Ge dangling bond (backed by three Ge) with added OH near the HfO$_2$/Ge(001) interface, 0.4 Å beneath the top (001) surface of Ge in contact with HfO$_2$, interface 1 by HISS (remark: one site in one model; shallow levels aren't counted; a lower structure may be missing; the passivant also bonds to other atoms; includes a wider rearrangement of the stack) => single stable charge state over the full range of E$_F$ in the Ge gap 0.00 e
single Ge vacancy in the near-interface region of GeO$_2$ on (001)-oriented Ge, 0.9 Å into the Ge from interface 1, at a site bonded to 2 Ge + 2 O by HISS (remark: one site in one model; shallow levels aren't counted; the defect moves or rebonds away from this site; includes a wider rearrangement of the stack) => single stable charge state over the full range of E$_F$ in the Ge gap 0.00 e